First-principles data

- aqueous cleavage of the Si-O bond of Si(OH)-O at a corner of the prism Si6O9, on the edge between its two triangles, whose other corners bear H (a cluster model of SiO2) by H3PO4, 3 further explicit waters, etchant at 1 mol/L, associative path: ωB97M-V/SMD//B3LYP-D4 (remark: this method missed its lab check) electronic energy of the reactant complex relative to the separated reactants -48.6 kJ/mol, electronic energy of the first transition state relative to the separated reactants (Si-O forms) -18.7 kJ/mol, electronic energy of the intermediate relative to the separated reactants (adduct) -27.7 kJ/mol, electronic energy of the second transition state relative to the separated reactants (Si-O breaks and 2 H transfers) 23.2 kJ/mol, electronic energy of the product complex relative to the separated reactants -38.5 kJ/mol
- bare Ru(0001) versus methylated amorphous SiO2 (a model of SiOCH), with 2.8 Si-CH3 and 1.4 OH per nm², initial uptake of tricarbonyl(trimethylenemethane)ruthenium after the inhibitor CF3COOH (100 Pa; a full layer wherever it stays), precursor at 10 Pa: transition-state theory on optB88-vdW//r2SCAN+rVV10 (no better than guessing on published processes) (remark: r2SCAN+rVV10 missed its lab check on sticking probabilities; first steps on ideal surfaces, not a film's selectivity; one patch of a glass that a learned potential made; the slab may have a lower form; this approach missed its lab check on selectivity) log10 of the uptake rate on Ru(0001) over that on SiOCH (150 °C) -27.7
- m-zirconia, Re replacing Zr, net spin 0 μB at charge -3 and 1 μB at charge -4, in a metastable form at charge -3: HISS (remark: one charge is never the lowest (negative U); a lower electronic state was found) mass-weighted displacement ΔQ between the charge states (-3/-4) 2.41 amu^½ Å, largest displacement of an atom between the charge states (-3/-4) 0.17 Å
- (101) surface of α-cristobalite SiO2 with a single-silanol density of 4.9 nm⁻², Si atom (in C3H9NSi; bonded to N and C, and to O of the surface) of the adsorbed product of the step O-SiMe2(NMe2)* + H → O-SiMe(NMe2)* + CH4 (earlier: SiMe2(NMe2)2 binds at O-H and loses NMe2 as HNMe2), coverage 0.61 per nm²: r2SCAN on r2SCAN+rVV10 geometries (remark: the product may have lower forms) Bader charge of Si (ground state) 2.23 e, Bader charge of Si (with the core hole, counting its charge) 2.03 e, local spin moment of Si (ground state) 0.27 μB, local spin moment of Si (with the core hole) 0.27 μB, adsorbate's gain of Bader electrons with the core hole (which overstates the charge transfer) 0.26
- the gas-phase dissociative ionization e⁻ + CBrI2 → CI2⁺ + Br + 2 e⁻: PBE0-D3(BJ)//ωB97X-D3(BJ) (remark: not checked against measurements) thermochemical threshold energy at 0 K 10.67 eV
- adsorbed N atom on Mo(111): RPBE//rev-vdW-DF2 (remark: the same calculation in rev-vdW-DF2 missed its lab check) formation energy (against NH3(g) and H2(g)) -0.27 eV
- Al(CH3)3 on Al-terminated theta-phase CuAl2(001) with a preadsorbed chlorine density of 8.2 × 10¹⁴ atoms/cm², 1.46 nm² cell: rev-vdW-DF2 (remark: the surface itself rearranges) shortest bond from adsorbate C to surface Al 2.06 Å, longest Al-C bond length within the adsorbate 2.30 Å
- InGaZnO4 in the R3m structure with 25% W occupancy of the In positions (dopant density 3.1×10²¹ cm⁻³), crystal with Ga and Zn in separate layers, periodic array of neutral dopants, at the undoped r2SCAN lattice, no spin-orbit coupling: HSE06 on r2SCAN geometries (remark: not checked against measurements; dopant states pin the Fermi level, so the carrier count is an estimate) Fermi level above the conduction band edge (undoped host with as many electrons in rigid bands) 0.218 eV, density of states at the Fermi level (undoped host with as many electrons in rigid bands) 4.5e+20 per eV per cm³
- a-GaZnO (Ga:Zn = 2:1), O vacancy holding one H (charge 0; as H on metal; the missing O was bonded to 2 Ga and 1 Zn; nearest metals Ga at 1.6 Å, Ga at 1.8 Å, Zn at 2.1 Å, Ga at 3.2 Å and Ga at 3.3 Å): r2SCAN (remark: not checked against measurements; a learned potential made the glass; this form is never the stable one in HSE06) standard deviation of the whole ESR pattern from In, Ga and H hyperfine splittings 52.3 mT, standard deviation of the whole ESR pattern from In, Ga and H hyperfine splittings (without the nucleus that adds most) 32.1 mT, participation ratio of the spin (as a share of a cell of about 170 atoms) 0.048
- wurtzite GaN (P63mc), Ga on N's site, net spin 2 μB at charge +2 and 3 μB at charge +1: HSE06 (remark: such energies were too low in their lab check) vertical emission energy if radiative (electron capture at charge +2) 1.21 eV, vertical photoionization energy (electron release from charge +1) 2.62 eV, vertical emission energy if radiative (hole capture at charge +1) 0.59 eV, vertical photoionization energy (hole release from charge +2) 2.01 eV
- aluminum nitride, Mn replacing Al, neutral, 4 unpaired electrons, averaged over directions: r2SCAN + T-matrix and Boltzmann transport (remark: this method missed its lab check; leaves out scattering by the defect's spin or reorientation) lattice thermal conductivity at 300 K (1e17 defects/cm³) 344 W/(m K), lattice thermal conductivity at 300 K (1e18 defects/cm³) 335 W/(m K), lattice thermal conductivity at 300 K (1e19 defects/cm³) 283 W/(m K), lattice thermal conductivity at 300 K (1e20 defects/cm³) 155 W/(m K), lattice thermal conductivity at 300 K (1e21 defects/cm³) 53.9 W/(m K)
- cubic yttrium oxide (No. 206), P interstitial defect: HSE06 distance from the P atom to its nearest neighbour, O (charge +5) 1.54 Å, distance from the P atom to its nearest neighbour, O (charge +3) 1.61 Å, distance from the P atom to its nearest neighbour, O (charge +1) 1.65 Å, distance from the P atom to its nearest neighbour, O (charge -1) 1.68 Å, distance from the P atom to its nearest neighbour, Y (charge -3) 2.47 Å